{"compound": "Y7LaO12", "space_group": "I212121, No. 24", "method": "r2SCAN meta-GGA", "shear modulus [GPa]": 61.3, "Young's modulus [GPa]": 161, "Poisson ratio": 0.31, "density [g/cm³]": 5.16, "hydrostatic bulk modulus [GPa]": 144, "universal anisotropy index": 0.10}
{"compound": "Mo2TlO2Cl7", "space_group": "Pmmn, No. 59", "method": "r2SCAN+U+rVV10", "shear modulus [GPa]": 9.0, "Young's modulus [GPa]": 22.7, "Poisson ratio": 0.27, "density [g/cm³]": 3.89, "hydrostatic bulk modulus [GPa]": 15.7, "universal anisotropy index": 0.33}
{"compound": "Rb4GeO4", "space_group": "P21/c, No. 14", "method": "r2SCAN meta-GGA", "shear modulus [GPa]": 11.1, "Young's modulus [GPa]": 29.7, "Poisson ratio": 0.33, "density [g/cm³]": 4.24, "hydrostatic bulk modulus [GPa]": 28.4, "universal anisotropy index": 1.1}
{"compound": "copper manganite", "space_group": "Imma, No. 74", "method": "r2SCAN+U", "shear modulus [GPa]": 58.7, "Young's modulus [GPa]": 157, "Poisson ratio": 0.34, "density [g/cm³]": 5.37, "hydrostatic bulk modulus [GPa]": 164, "universal anisotropy index": 0.67, "experiment": "CuMn2O4 (Fd-3m): density = 5270 kg/m³, bulk modulus = 198 GPa"}
{"compound": "Al4FeMn", "space_group": "P4/mmm, No. 123", "method": "r2SCAN meta-GGA", "shear modulus [GPa]": 90.2, "Young's modulus [GPa]": 215, "Poisson ratio": 0.19, "density [g/cm³]": 4.54, "hydrostatic bulk modulus [GPa]": 116, "universal anisotropy index": 2.0}
{"compound": "BiCu3O4", "space_group": "Pm-3n", "method": "r2SCAN meta-GGA", "shear modulus [GPa]": 49.2, "Young's modulus [GPa]": 135, "Poisson ratio": 0.37, "density [g/cm³]": 8.32, "hydrostatic bulk modulus [GPa]": 171, "universal anisotropy index": 0.42}
{"compound": "IrRhP6", "space_group": "C2/m, No. 12", "method": "r2SCAN meta-GGA", "shear modulus [GPa]": 118, "Young's modulus [GPa]": 288, "Poisson ratio": 0.22, "density [g/cm³]": 6.16, "hydrostatic bulk modulus [GPa]": 172, "universal anisotropy index": 0.00}
{"compound": "AlPt4Sr2Ge3", "space_group": "P-4m2, No. 115", "method": "r2SCAN meta-GGA", "shear modulus [GPa]": 28.0, "Young's modulus [GPa]": 77.5, "Poisson ratio": 0.38, "density [g/cm³]": 10.2, "hydrostatic bulk modulus [GPa]": 109, "universal anisotropy index": 3.2}
{"compound": "Sr2Pd5Au12", "space_group": "R-3m", "method": "r2SCAN meta-GGA", "shear modulus [GPa]": 32.7, "Young's modulus [GPa]": 90.1, "Poisson ratio": 0.38, "density [g/cm³]": 14.1, "hydrostatic bulk modulus [GPa]": 123, "universal anisotropy index": 0.38}
{"compound": "Y4SbAs2Se", "space_group": "P2/m", "method": "r2SCAN+rVV10", "shear modulus [GPa]": 52.7, "Young's modulus [GPa]": 129, "Poisson ratio": 0.23, "density [g/cm³]": 5.74, "hydrostatic bulk modulus [GPa]": 79.1, "universal anisotropy index": 0.73}
{"compound": "cubic perovskite VBaO3", "method": "r2SCAN+U", "shear modulus [GPa]": 88.7, "Young's modulus [GPa]": 228, "Poisson ratio": 0.29, "density [g/cm³]": 6.42, "hydrostatic bulk modulus [GPa]": 179, "universal anisotropy index": 0.72}
{"compound": "strontium aluminum niobate", "space_group": "Fm-3m, No. 225", "method": "r2SCAN meta-GGA", "shear modulus [GPa]": 115, "Young's modulus [GPa]": 286, "Poisson ratio": 0.24, "density [g/cm³]": 5.50, "hydrostatic bulk modulus [GPa]": 184, "universal anisotropy index": 0.09}
{"compound": "Al2FeHf6", "space_group": "P-62m, No. 189", "method": "r2SCAN meta-GGA", "shear modulus [GPa]": 64.6, "Young's modulus [GPa]": 164, "Poisson ratio": 0.27, "density [g/cm³]": 11.2, "hydrostatic bulk modulus [GPa]": 117, "universal anisotropy index": 0.11}
{"compound": "CdPdGd", "space_group": "P-62m, No. 189", "method": "r2SCAN meta-GGA", "shear modulus [GPa]": 26.5, "Young's modulus [GPa]": 72.3, "Poisson ratio": 0.36, "density [g/cm³]": 9.47, "hydrostatic bulk modulus [GPa]": 86.8, "universal anisotropy index": 0.65}
{"compound": "Al2Sr3P4", "space_group": "C2/c, No. 15", "method": "r2SCAN meta-GGA", "shear modulus [GPa]": 33.1, "Young's modulus [GPa]": 83.0, "Poisson ratio": 0.25, "density [g/cm³]": 3.26, "hydrostatic bulk modulus [GPa]": 55.2, "universal anisotropy index": 0.58}
{"compound": "W5Ta3", "space_group": "P4/mmm, No. 123", "method": "r2SCAN meta-GGA", "shear modulus [GPa]": 113, "Young's modulus [GPa]": 299, "Poisson ratio": 0.32, "density [g/cm³]": 18.3, "hydrostatic bulk modulus [GPa]": 273, "universal anisotropy index": 0.08}